DFT results

HSE06 gives K2Pt(H2O2)(CN)4 (space group #15) a calculated E_g^dir of 2.44 eV, a calculated E_g (with SOC) of 2.29 eV and a calculated spin-orbit-corrected direct band-gap energy of 2.29 eV.
HSE06 predicts that YHf2F11 (space group #72) has a calculated E_g^dir of 8.97 eV, a calculated E_g (with SOC) of 8.87 eV and a calculated spin-orbit-corrected direct band-gap energy of 8.96 eV.
HSE06 predicts that MgTa2(P2O7)3 (space group #14) has a calculated E_g^dir of 5.36 eV, a calculated E_g (with SOC) of 5.22 eV and a calculated spin-orbit-corrected direct band-gap energy of 5.27 eV.
HSE06 gives BiCuPdSe3 (space group #19) a calculated E_g^dir of 1.07 eV, a calculated E_g (with SOC) of 0.83 eV and a calculated spin-orbit-corrected direct band-gap energy of 0.85 eV.
HSE06 predicts that Cr3TeO8 (space group #186) has a calculated E_g^dir of 1.56 eV and a calculated E_g (with SOC) of 1.39 eV.
r²SCAN+rVV10 gives KHgPaCl6 (space group #163) a calculated E_g^dir of 0.94 eV and a calculated E_g (with SOC) of 0.81 eV.
HSE06 predicts that FeU2Se5 (space group #15) has a calculated E_g^dir of 1.23 eV.
HSE06 predicts that KTl2NpCl8 (space group P2/m) has a calculated E_g^dir of 0.52 eV.
HSE06 predicts that Tl2RuW3O12 (space group #12) has a calculated E_g^dir of 1.62 eV.
r²SCAN+U+rVV10 gives Cs3NiCl7 (space group P4/mbm) a calculated E_g^dir of 0.90 eV.
HSE06 predicts that NaLiCO3 (space group P-6) has a calculated E_g^dir of 6.58 eV and a calculated E_g (with SOC) of 6.54 eV.
HSE06 gives C13H11BrO2 (space group #4) a calculated E_g^dir of 2.98 eV and a calculated E_g (with SOC) of 2.85 eV.